First-principles data

With Boltzmann equation in PET-MAD, on a structure that the potential relaxed and DFT didn't, we obtain for zirconium orthogermanate (space group No. 88) (temperature: 300, grain: 20) a MLIP-BTE fraction of phonon thermal conductivity arising from intermode tunneling at 300 K of 3.23 %, a four-phonon scattering rate normalized to the total rate for heat-carrying phonons at 300 K (BTE with MLP force constants) of 2.1 %, a phonon mean-free-path at a normalised accumulated thermal conductivity of 0.5 at 300 K (Peierls–Boltzmann equation, ML interatomic potential) of 31.9 nm, an aa component of the lattice thermal conductivity tensor at 300 K (phonon Boltzmann equation, ML interatomic potential) of 15.02 W/m-K, a b-axis lattice thermal conductivity at 300 K (machine-learned interatomic potential, phonon BTE) of 15.02 W/m-K and a κL along c at 300 K (MLIP-BTE) of 8.77 W/m-K.

Calculations on Cu2MgO4 (space group I41/a) (temperature: 300) with Boltzmann equation in PET-MAD, on a structure that the potential relaxed and DFT didn't yield a MLIP-BTE fraction of phonon thermal conductivity arising from intermode tunneling at 300 K of 10.09 %, a four-phonon scattering rate normalized to the total rate for heat-carrying phonons at 300 K (BTE with MLP force constants) of 14.5 %, a phonon mean-free-path at a normalised accumulated thermal conductivity of 0.5 at 300 K (Peierls–Boltzmann equation, ML interatomic potential) of 15.0 nm, an aa component of the lattice thermal conductivity tensor at 300 K (phonon Boltzmann equation, ML interatomic potential) of 5.36 W/m-K, a b-axis lattice thermal conductivity at 300 K (machine-learned interatomic potential, phonon BTE) of 5.36 W/m-K and a κL along c at 300 K (MLIP-BTE) of 4.37 W/m-K.

Calculations on Mg3NiO4 (space group No. 221) (temperature: 300, grain: 20) with Boltzmann equation in PET-OMat, on a structure that the potential relaxed and DFT didn't yield a MLIP-BTE fraction of phonon thermal conductivity arising from intermode tunneling at 300 K of 2.25 %, a four-phonon scattering rate normalized to the total rate for heat-carrying phonons at 300 K (BTE with MLP force constants) of 7.5 %, a phonon mean-free-path at a normalised accumulated thermal conductivity of 0.5 at 300 K (Peierls–Boltzmann equation, ML interatomic potential) of 95.2 nm, an aa component of the lattice thermal conductivity tensor at 300 K (phonon Boltzmann equation, ML interatomic potential) of 26.70 W/m-K, a b-axis lattice thermal conductivity at 300 K (machine-learned interatomic potential, phonon BTE) of 26.70 W/m-K and a κL along c at 300 K (MLIP-BTE) of 26.70 W/m-K.

Calculations on CrV2SiO10 (space group No. 81) (temperature: 300) with Boltzmann equation in PET-MAD, on a structure that the potential relaxed and DFT didn't yield a MLIP-BTE fraction of phonon thermal conductivity arising from intermode tunneling at 300 K of 8.18 %, a four-phonon scattering rate normalized to the total rate for heat-carrying phonons at 300 K (BTE with MLP force constants) of 11.9 %, a phonon mean-free-path at a normalised accumulated thermal conductivity of 0.5 at 300 K (Peierls–Boltzmann equation, ML interatomic potential) of 23.7 nm, an aa component of the lattice thermal conductivity tensor at 300 K (phonon Boltzmann equation, ML interatomic potential) of 6.26 W/m-K, a b-axis lattice thermal conductivity at 300 K (machine-learned interatomic potential, phonon BTE) of 6.26 W/m-K and a κL along c at 300 K (MLIP-BTE) of 1.85 W/m-K.

Calculations on trilithium tantalate (space group No. 15) (temperature: 300) with Boltzmann equation in PET-MAD, on a structure that the potential relaxed and DFT didn't yield a MLIP-BTE fraction of phonon thermal conductivity arising from intermode tunneling at 300 K of 21.61 %, a four-phonon scattering rate normalized to the total rate for heat-carrying phonons at 300 K (BTE with MLP force constants) of 5.6 %, a phonon mean-free-path at a normalised accumulated thermal conductivity of 0.5 at 300 K (Peierls–Boltzmann equation, ML interatomic potential) of 31.2 nm, an aa component of the lattice thermal conductivity tensor at 300 K (phonon Boltzmann equation, ML interatomic potential) of 3.45 W/m-K, a b-axis lattice thermal conductivity at 300 K (machine-learned interatomic potential, phonon BTE) of 3.30 W/m-K and a κL along c at 300 K (MLIP-BTE) of 3.51 W/m-K.

With Boltzmann equation in PET-OMat, on a structure that the potential relaxed and DFT didn't, we obtain for samarium sesquioxide (space group No. 206) (temperature: 300) a MLIP-BTE fraction of phonon thermal conductivity arising from intermode tunneling at 300 K of 8.73 %, a four-phonon scattering rate normalized to the total rate for heat-carrying phonons at 300 K (BTE with MLP force constants) of 2.7 %, a phonon mean-free-path at a normalised accumulated thermal conductivity of 0.5 at 300 K (Peierls–Boltzmann equation, ML interatomic potential) of 137.7 nm, an aa component of the lattice thermal conductivity tensor at 300 K (phonon Boltzmann equation, ML interatomic potential) of 8.95 W/m-K, a b-axis lattice thermal conductivity at 300 K (machine-learned interatomic potential, phonon BTE) of 8.95 W/m-K and a κL along c at 300 K (MLIP-BTE) of 8.95 W/m-K. Experiment gives it a thermal conductivity of 2.07 W/(m K) (cubic, Mn2O3 type).

With Boltzmann equation in PET-MAD, on a structure that the potential relaxed and DFT didn't, we obtain for Co2Sn3Te2S (space group No. 2) (temperature: 300) a MLIP-BTE fraction of phonon thermal conductivity arising from intermode tunneling at 300 K of 4.03 %, a four-phonon scattering rate normalized to the total rate for heat-carrying phonons at 300 K (BTE with MLP force constants) of 4.5 %, a phonon mean-free-path at a normalised accumulated thermal conductivity of 0.5 at 300 K (Peierls–Boltzmann equation, ML interatomic potential) of 89.4 nm, an aa component of the lattice thermal conductivity tensor at 300 K (phonon Boltzmann equation, ML interatomic potential) of 4.11 W/m-K, a b-axis lattice thermal conductivity at 300 K (machine-learned interatomic potential, phonon BTE) of 3.38 W/m-K and a κL along c at 300 K (MLIP-BTE) of 5.09 W/m-K.

Calculations on FeSbO4 (space group I41md) (temperature: 300) with Boltzmann equation in PET-OMat, on a structure that the potential relaxed and DFT didn't yield a MLIP-BTE fraction of phonon thermal conductivity arising from intermode tunneling at 300 K of 3.07 %, a four-phonon scattering rate normalized to the total rate for heat-carrying phonons at 300 K (BTE with MLP force constants) of 3.6 %, a phonon mean-free-path at a normalised accumulated thermal conductivity of 0.5 at 300 K (Peierls–Boltzmann equation, ML interatomic potential) of 61.6 nm, an aa component of the lattice thermal conductivity tensor at 300 K (phonon Boltzmann equation, ML interatomic potential) of 17.56 W/m-K, a b-axis lattice thermal conductivity at 300 K (machine-learned interatomic potential, phonon BTE) of 17.56 W/m-K and a κL along c at 300 K (MLIP-BTE) of 24.89 W/m-K.

With Boltzmann equation in PET-MAD, on a structure that the potential relaxed and DFT didn't, we obtain for CaTaNbO4 (space group No. 28) (temperature: 300) a MLIP-BTE fraction of phonon thermal conductivity arising from intermode tunneling at 300 K of 1.42 %, a four-phonon scattering rate normalized to the total rate for heat-carrying phonons at 300 K (BTE with MLP force constants) of 3.3 %, a phonon mean-free-path at a normalised accumulated thermal conductivity of 0.5 at 300 K (Peierls–Boltzmann equation, ML interatomic potential) of 85.9 nm, an aa component of the lattice thermal conductivity tensor at 300 K (phonon Boltzmann equation, ML interatomic potential) of 27.82 W/m-K, a b-axis lattice thermal conductivity at 300 K (machine-learned interatomic potential, phonon BTE) of 8.41 W/m-K and a κL along c at 300 K (MLIP-BTE) of 29.63 W/m-K.

Calculations on Al5BiAs4 (space group I-4m2) (temperature: 300) with Boltzmann equation in PET-MAD, on a structure that the potential relaxed and DFT didn't yield a MLIP-BTE fraction of phonon thermal conductivity arising from intermode tunneling at 300 K of 0.27 %, a four-phonon scattering rate normalized to the total rate for heat-carrying phonons at 300 K (BTE with MLP force constants) of 12.9 %, a phonon mean-free-path at a normalised accumulated thermal conductivity of 0.5 at 300 K (Peierls–Boltzmann equation, ML interatomic potential) of 150.7 nm, an aa component of the lattice thermal conductivity tensor at 300 K (phonon Boltzmann equation, ML interatomic potential) of 31.49 W/m-K, a b-axis lattice thermal conductivity at 300 K (machine-learned interatomic potential, phonon BTE) of 31.49 W/m-K and a κL along c at 300 K (MLIP-BTE) of 15.20 W/m-K.

Calculations on monoclinic Y4Al2O9 (temperature: 300) with Boltzmann equation in PET-MAD, on a structure that the potential relaxed and DFT didn't yield a MLIP-BTE fraction of phonon thermal conductivity arising from intermode tunneling at 300 K of 31.18 %, a four-phonon scattering rate normalized to the total rate for heat-carrying phonons at 300 K (BTE with MLP force constants) of 4.6 %, a phonon mean-free-path at a normalised accumulated thermal conductivity of 0.5 at 300 K (Peierls–Boltzmann equation, ML interatomic potential) of 24.2 nm, an aa component of the lattice thermal conductivity tensor at 300 K (phonon Boltzmann equation, ML interatomic potential) of 2.80 W/m-K, a b-axis lattice thermal conductivity at 300 K (machine-learned interatomic potential, phonon BTE) of 2.03 W/m-K and a κL along c at 300 K (MLIP-BTE) of 2.11 W/m-K.

With Boltzmann equation in PET-MAD, on a structure that the potential relaxed and DFT didn't, we obtain for InSnSiAs (space group No. 160) (temperature: 300) a MLIP-BTE fraction of phonon thermal conductivity arising from intermode tunneling at 300 K of 0.37 %, a four-phonon scattering rate normalized to the total rate for heat-carrying phonons at 300 K (BTE with MLP force constants) of 18.7 %, a phonon mean-free-path at a normalised accumulated thermal conductivity of 0.5 at 300 K (Peierls–Boltzmann equation, ML interatomic potential) of 713.4 nm, an aa component of the lattice thermal conductivity tensor at 300 K (phonon Boltzmann equation, ML interatomic potential) of 29.12 W/m-K, a b-axis lattice thermal conductivity at 300 K (machine-learned interatomic potential, phonon BTE) of 29.12 W/m-K and a κL along c at 300 K (MLIP-BTE) of 26.65 W/m-K.

With Boltzmann equation in PET-MAD, on a structure that the potential relaxed and DFT didn't, we obtain for Rh7As5Se11 (space group R3) (temperature: 300) a MLIP-BTE fraction of phonon thermal conductivity arising from intermode tunneling at 300 K of 1.28 %, a four-phonon scattering rate normalized to the total rate for heat-carrying phonons at 300 K (BTE with MLP force constants) of 2.5 %, a phonon mean-free-path at a normalised accumulated thermal conductivity of 0.5 at 300 K (Peierls–Boltzmann equation, ML interatomic potential) of 101.2 nm, an aa component of the lattice thermal conductivity tensor at 300 K (phonon Boltzmann equation, ML interatomic potential) of 11.29 W/m-K, a b-axis lattice thermal conductivity at 300 K (machine-learned interatomic potential, phonon BTE) of 11.29 W/m-K and a κL along c at 300 K (MLIP-BTE) of 11.53 W/m-K.

With Boltzmann equation in PET-MAD, on a structure that the potential relaxed and DFT didn't, we obtain for HfSnO4 (space group No. 65) (temperature: 300, grain: 20) a MLIP-BTE fraction of phonon thermal conductivity arising from intermode tunneling at 300 K of 0.68 %, a four-phonon scattering rate normalized to the total rate for heat-carrying phonons at 300 K (BTE with MLP force constants) of 3.6 %, a phonon mean-free-path at a normalised accumulated thermal conductivity of 0.5 at 300 K (Peierls–Boltzmann equation, ML interatomic potential) of 69.4 nm, an aa component of the lattice thermal conductivity tensor at 300 K (phonon Boltzmann equation, ML interatomic potential) of 24.71 W/m-K, a b-axis lattice thermal conductivity at 300 K (machine-learned interatomic potential, phonon BTE) of 26.64 W/m-K and a κL along c at 300 K (MLIP-BTE) of 44.54 W/m-K.

Calculations on Cs2Mg3Te4 (space group Ibam) (temperature: 300) with Boltzmann equation in PET-MAD, on a structure that the potential relaxed and DFT didn't yield a MLIP-BTE fraction of phonon thermal conductivity arising from intermode tunneling at 300 K of 17.20 %, a four-phonon scattering rate normalized to the total rate for heat-carrying phonons at 300 K (BTE with MLP force constants) of 16.7 %, a phonon mean-free-path at a normalised accumulated thermal conductivity of 0.5 at 300 K (Peierls–Boltzmann equation, ML interatomic potential) of 8.3 nm, an aa component of the lattice thermal conductivity tensor at 300 K (phonon Boltzmann equation, ML interatomic potential) of 0.76 W/m-K, a b-axis lattice thermal conductivity at 300 K (machine-learned interatomic potential, phonon BTE) of 0.66 W/m-K and a κL along c at 300 K (MLIP-BTE) of 0.42 W/m-K.

Calculations on Cs8Ga6Al5Cl (space group No. 167) (temperature: 300) with Boltzmann equation in PET-MAD, on a structure that the potential relaxed and DFT didn't yield a MLIP-BTE fraction of phonon thermal conductivity arising from intermode tunneling at 300 K of 29.00 %, a four-phonon scattering rate normalized to the total rate for heat-carrying phonons at 300 K (BTE with MLP force constants) of 8.0 %, a phonon mean-free-path at a normalised accumulated thermal conductivity of 0.5 at 300 K (Peierls–Boltzmann equation, ML interatomic potential) of 15.9 nm, an aa component of the lattice thermal conductivity tensor at 300 K (phonon Boltzmann equation, ML interatomic potential) of 0.30 W/m-K, a b-axis lattice thermal conductivity at 300 K (machine-learned interatomic potential, phonon BTE) of 0.30 W/m-K and a κL along c at 300 K (MLIP-BTE) of 0.32 W/m-K.